Calculated properties

When the reaction Cu(hfac)(cod)* → Cu(CF3C(O)CC(CF3)O)(cod)* + H* on Al-terminated θ-CuAl2(001) precovered with 13.7 H per nm² (1.83 nm² cell, cod: 1,5-cyclooctadiene, hfac: hexafluoroacetylacetonate) is calculated with harmonic transition-state theory on rev-vdW-DF2 (remark: this method missed its lab check on clean surfaces' barriers; the surface itself rearranges; the layer rearranges into a higher form than its reference, and a lower one may exist; an adsorbed state may be short-lived; it may split as it lands; may include a further rebuilding of the surface; may be too fast, as any rise to the separated fragments isn't counted), the base-10 logarithm of the forward reaction rate constant in s⁻¹ at 200 °C is -17.4, the base-10 logarithm of the forward reaction rate constant in s⁻¹ at 300 °C is -12.2 and the base-10 logarithm of the forward reaction rate constant in s⁻¹ at 400 °C is -8.5. When the reaction As4(g) → As4* (adsorption of a growth species) on clean AlAs(001)-c(4×4)β (1.28 nm² cell) is calculated with HSE06-D3(BJ)//r²SCAN+rVV10 (remark: its k-points omit Γ, so the gap may be too wide), the calculated surface-state-inclusive gap of the thin slab before adsorption is 1.63 eV, the HOMO energy of the slab before adsorption vs. vacuum is -5.55 eV, the LUS of the slab before adsorption vs. E_vac is -3.92 eV, the calculated thin-slab gap after adsorption of the molecule is 1.63 eV, the HOMO energy of the slab with the adsorbed molecule vs. vacuum is -5.54 eV and the lowest empty level of the slab after adsorption of the molecule, with respect to the vacuum level is -3.91 eV. We ran ωB97X-D3(BJ) on the reactant complex of the gas-phase ligand exchange Ni(tmeda)Cl2 + SiH3N(CH3)2 → Ni(N(CH3)2)(tmeda)Cl + SiH3Cl (triplet; tmeda: tetramethylethylenediamine) and found that its molar entropy at 298 K and 1 bar referenced to the isolated reactants is -212.6 J/(mol K), its net charge of the first reactant fragment from Hirshfeld population analysis is -0.03 e and its net unpaired spin population on the atoms from the first reactant is 1.93. We ran HSE06 on r²SCAN geometries on an O atom (bonded to 1 In and 3 Zn; 3.93 Å from the defect) at interstitial H (charge -1; as H on metal; nearest metals Zn at 1.8 Å, In at 1.9 Å, Ga at 2.6 Å, Ga at 3.0 Å and In at 3.0 Å) in non-crystalline In–Ga–Zn oxide with [In]:[Ga]:[Zn] = 3:2:1 (remark: such values missed their lab check; a learned potential made the glass; usually not the lowest form at this charge) and found that its ¹⁷O QCC (C_Q) is -2.10 MHz. When Er on Dy's site in Dy2O3 in Ia-3 (on the 8a site with 6 O neighbours at a mean 2.28 Å) is calculated with HSE06 (remark: this charge state isn't settled), the minimum Er–O interatomic distance in charge state +2 is 2.13 Å and the off-centre displacement of the Er atom at charge +2 is 0.34 Å. We ran binary-encounter-Bethe (BEB) theory on G0W0 levels//ωB97X-D3(BJ) on gaseous AsH2(OEt) (name: ethoxyarsine) (remark: not checked against measurements) and found that its rate coefficient for ionization by electron impact (Maxwell–Boltzmann distribution, k_BT_e = 2 eV) is 2.7e-16 m³/s, its rate coefficient for ionization by electron impact (Maxwell–Boltzmann distribution, k_BT_e = 3 eV) is 2.4e-15 m³/s, its rate coefficient for ionization by electron impact (Maxwell–Boltzmann distribution, k_BT_e = 5 eV) is 1.6e-14 m³/s and its rate coefficient for ionization by electron impact (Maxwell–Boltzmann distribution, k_BT_e = 10 eV) is 8.5e-14 m³/s. When an interstitial hydrogen atom adjacent to substitutional silicon on the aluminum site (H_i–Si_Al) in rhombohedral perovskite lanthanum aluminum oxide (minimum-energy configuration at every charge state) is calculated with DD-r²SCAN (remark: rough, as the host's stress is far from linear; not checked against measurements), the minimum principal component of the elastic dipole tensor for q = 0 (positive = expansive) is -6.6 eV, the intermediate eigenvalue of the elastic dipole tensor in charge state 0 (positive for lattice expansion) is 1.3 eV and the elastic dipole tensor, max. principal value (q = 0, > 0 for expansion) is 18.6 eV. When the reaction Ru(Me-amd)2(CO)2* → Ru(CH3NC(CH3)NCH2)(Me-amd)(CO)2* + H* on Ru(0001) precovered with 1.9 Me-amd per nm² (1.59 nm² cell, Me-amd: N,N'-dimethylacetamidinate) is calculated with harmonic transition-state theory on optB88-vdW//rev-vdW-DF2 (remark: the same calculation in rev-vdW-DF2 missed its lab check on clean surfaces' barriers; may be too fast, as any rise to the separated fragments isn't counted), the base-10 logarithm of the forward reaction rate constant in s⁻¹ at 200 °C is 8.7, the base-10 logarithm of the forward reaction rate constant in s⁻¹ at 300 °C is 9.5, the base-10 logarithm of the forward reaction rate constant in s⁻¹ at 400 °C is 10.0 and the log10 of the unblocked reaction probability per gas-surface encounter at 300 °C (no blocking by the layer) is 0.0. When the reaction H2S → SH* + H* (dissociative adsorption) on bare monoclinic WO3(001) (1.08 nm² cell) is calculated with HSE06-D3(BJ)//r²SCAN+rVV10 (remark: r2SCAN+rVV10 missed its lab check on barriers), the activation energy from the adsorbed state is 1.10 eV, the transition-state energy relative to the separated reactants is 0.20 eV, the reverse barrier height Eb,rev is 0.01 eV and the Ea,overall (largest energy increase from any state to a later one) is 1.10 eV. We ran r²SCAN with a full core hole on an O atom (neighbours In at 2.12 Å (which has 6 O), In at 2.16 Å (6 O), In at 2.17 Å (6 O), In at 2.26 Å (5 O)) in non-crystalline In–Ga–Zn oxide with [In]:[Ga]:[Zn] = 4:1:1 (defect-free quenched configuration #5, spectral broadening 1 eV, measured ZnO peak used as the energy calibration standard) (remark: such values missed their lab check; a learned potential made the glass) and found that its O K-edge absorption onset at a cross section of 0.25 Mb is 531.71 eV, its normalized first moment of the O K-edge XAS spectrum over 528–548 eV is 538.08 eV, its position of the 1st of 2 absorption peaks at the O K edge is 533.2 eV and its O K-edge absorption peak energy (2nd of 2 peaks) is 538.5 eV. We ran DD-PBE0 on HSE06 geometries on substitutional gallium on the zinc site adjacent to substitutional copper on the zinc site (Ga_Zn–Cu_Zn) in wurtzite zinc monoxide (charge +1, spin 1/2, about C1 symmetry, nucleus: Cu with 4 O at 1.91 to 2.20 Å, part of the defect and with the most spin) (remark: transition-metal guests' couplings missed their lab check; the orbital term is left out, and may be large) and found that its anisotropic part (A∥ − A_iso)/2 of the ⁶³Cu hyperfine interaction is -285 MHz. When IrCl(CO)3 adsorbed on the mixed aluminum/iridium-terminated (110) face of IrAl already covered with 2.0 CH3CH(CH2)CH3 species per square nanometer (supercell area of 1.02 nm²) is calculated with RPBE//rev-vdW-DF2 (remark: the same calculation in rev-vdW-DF2 missed its lab check on clean surfaces; a bond is so stretched that an adsorbate may be little more than its pieces; an adsorbed state may be short-lived; it may split as it lands), the adsorption energy ΔE_ads (exothermic negative) is -1.49 eV. When the reaction O-Mn(C5H5)* + H2O + H2O → O-Mn(OH)* + CpH + H2O (co-reactant's ligand exchange; following O-H* + MnCp2 → O-Mn(C5H5)* + CpH; the grafted Mn is bonded to one O and one OH of the surface) on OH-terminated α-cristobalite SiO2(101), 4.9 single SiOH/nm² (1.63 nm² supercell) is calculated with RPBE//r²SCAN+rVV10 (remark: r2SCAN+rVV10 missed its lab check on barriers; a higher saddle may lie on the way; a second program differs on some of this step's energies; the reference surface isn't in its lowest form; the reference surface relaxed to a lower form), the activation energy from the adsorbed state is 0.90 eV, the transition-state energy relative to the separated reactants is 0.13 eV, the Ea,rev (from adsorbed products) is 0.66 eV and the overall kinetic barrier for reaction and desorption (largest cumulative climb between any state and a later one) is 0.90 eV. We ran r²SCAN on a Ga vacancy near the GaN(0001)/Al2SiO5 interface (depth 0.8 Å in GaN, interface 1 = Ga-polar (0001) GaN meeting Al2SiO5, 3 N + 1 O nearest neighbours) (remark: one site in one model; the defect moves or rebonds away from this site; includes a wider rearrangement of the stack; not converged with the cell's size; a broken-symmetry spin state; the same calculation in HSE06 missed its lab check) and found that its effective electron correlation energy, U_eff, of the defect in charge state +1 is -0.23 eV. We ran transition-state theory on HSE06-D3(BJ)//r²SCAN+rVV10 on the etch step (*Si)3CH + NF2(g) → (*Si)3C• + NHF2(g) (NF2• taking H) on 4H-SiC(000-1) with a monolayer of H (one on each outermost C atom) (cell area 0.98 nm²) (remark: this method missed its lab check on barriers; its electronic state is in doubt; on the hexagonally stacked one of this polytype's two terraces; semilocal DFT tends to lower or remove radicals' barriers; the products lie above the transition state) and found that its decadic logarithm of the barrier-crossing rate constant in s⁻¹ from the adsorbed state at 25 °C is -2.1. When an interstitial hydrogen atom adjacent to substitutional magnesium on the indium site (H_i–Mg_In) in zinc blende indium monophosphide (charge 0, C3v symmetry, local vibrational mode: the 3rd highest of 8, 2-fold degenerate) is calculated with PBEsol at r²SCAN's lattice (remark: the cell may be too small), the harmonic frequency calculated in the 64-atom host supercell with one k-point is 396 1/cm.